Computed values

crystal  space group  case  theory  remark  result
clean bixbyite Y$_{2}$O$_{3}$(111) surface  -  surface Y atom (bonded to 5 O, and to C of the adsorbate; 0.9 Å below the adsorbate-free surface's top heavy atom) beside reacted SiMe3Cl (split into C3H9Si (on O and Y) and Cl (on Y)), coverage = 0.52/nm2  HSE06 ΔSCF on r²SCAN+rVV10 geometries  its lab check passed, but had no case like this; other products may be lower; less sure for a transition metal in a compound  XPS chemical shift of Y 3d5/2 from the substrate component 0.43 eV
W  Pm$\bar{3}$n  A15 phase, pure shear stress on the (001) plane in the [010] direction  r²SCAN  -  ΔV/V$_{0}$ at shear strain γ = 1.4% 0.0 %; ΔV/V$_{0}$ at shear strain γ = 3.5% 0.0 %; ΔV/V$_{0}$ at shear strain γ = 7% 0.1 %; ΔV/V$_{0}$ at shear strain γ = 10.5% 0.3 %; ΔV/V$_{0}$ at shear strain γ = 14% 0.5 %; ΔV/V$_{0}$ at shear strain γ = 17.5% 0.8 %
Sn diffusion along the Σ3 (111)[1-10] symmetric tilt grain boundary in fcc Rh  -  -  RPBE  the same calculation in r2SCAN missed its lab check  ΔE$_{sub}$ of Sn relative to the most stable Sn state there 0.00 eV; ΔE(Sn_Rh–V_Rh) vs. the lowest-energy Sn configuration there 1.23 eV
α-quartz SiO$_{2}$(0001) (9.7 geminal silanols per nm²) with 6.3 OH per nm² replaced by F  -  one impact of a neutral 25 eV Ar atom, normal incidence, on a line 0.42 Å from F at the top and 1.70 Å from H 0.1 Å below the top, slab at 0 K, depth measured down from the highest host atom, negative above it  r²SCAN molecular dynamics  the total energy wasn't well conserved; one trajectory, not a mean  potential energy change ΔV at 71.2 fs along the trajectory 16.54 eV; potential energy change ΔV at 111.7 fs along the trajectory 14.64 eV; potential energy change ΔV at 152.2 fs along the trajectory 13.47 eV; potential energy change ΔV at 233.2 fs along the trajectory 11.47 eV; potential energy change ΔV at 273.7 fs along the trajectory 10.47 eV; potential energy change ΔV at 314.2 fs along the trajectory 9.44 eV